Q: What does r2SCANh give for orthorhombic ordered InP₀.₂₅As₀.₂₅Sb₀.₅ (space group Aem2) (at 2 gigapascals)?
A: The calculated smallest valence-to-conduction band gap at the same k-point is 0.691 eV.

Task: estimate the DFT (LDA) result for monoclinic CdMnS₂ (space group Cm).
Answer: me* 1.24 m_0

Q: What does MACE-MPA-0 (machine-learned potential) give for orthorhombic Mn₂Fe₅Ni (space group Imm2)?
A: The incompressibility is 136 GPa.

Q: What does WC give for cubic VCo (space group Pm3̄m) (ε_[111] = -1.5%, uniaxial)?
A: The magnetic moment is 0.91 μB per atom.

Q: What does TASK give for monoclinic SnAsS₃ (space group C2/m)?
A: The me* is 0.32 m_0.

Task: estimate the DFT (r2SCAN) result for cubic Rb₂LiNiF₆ (space group Fm3̄m).
Answer: volume per atom 13.2 A^3/atom

Task: estimate the hybrid DFT (HSE06) result for RuFe2ZnC (space group P4/mmm) (+3.6% uniaxial strain along [001]) (remark: doubtful).
Answer: electronic density of states near the Fermi level (within about 0.2 eV) 0.243 states/eV per atom, spin polarization around the Fermi energy -13.40 % and largest local magnetic moment (spin contribution) 2.700 Bohr magnetons

Q: What does M06-SX give for rhombohedral Cd₆S₅Te (space group R3) (at 1.5 gigapascals)?
A: The calculated smallest valence-to-conduction band gap at the same k-point is 2.007 eV.

Q: What does DFT (LDA) give for trigonal W₃VS₂Se₄Te₂ (space group P3m1) (remark: doubtful: the smearing may have much effect on the result)?
A: The electronic density of states near the Fermi level (within about 0.4 eV) is 0.308 states/eV per atom and the largest local magnetic moment (spin contribution) is 0.018 Bohr magnetons.

Q: What does r2SCANh give for Li5AgO4 (space group C2/m)?
A: The calculated smallest valence-to-conduction band gap at the same k-point is 2.601 eV and the median optical excitation energy is 5.591 eV.

Q: What does DFT-PBEsol give for LiBa4Ta3O12 (space group Im-3m) (remark: doubtful)?
A: The hole eff. mass (directional harmonic avg.) is 1.595 m_0.

Q: What does MACE-MPA-0 (machine-learned potential) give for cubic UNiCu₄ (space group F4̄3m)?
A: The shear modulus (VRH average) is 50.96 GPa, the isotropic Young's modulus in the Voigt–Reuss–Hill (VRH) scheme is 135.0 GPa, the single-crystal elastic constant C11 is 191.5 GPa, the single-crystal elastic constant C12 is 96.03 GPa, the single-crystal elastic constant C44 is 53.24 GPa and the νH is 0.324.